DFT results

compound  space group  theory  remark  mixing enthalpy with respect to Amm2 TiCoPt2Al2 and Amm2 TiNiPt2Al2 [meV per atom]
Ti2CoNiPt4Al4  Cm  hybrid DFT (HSE06)  doubtful: it includes the strain energy of another functional's geometry  0.579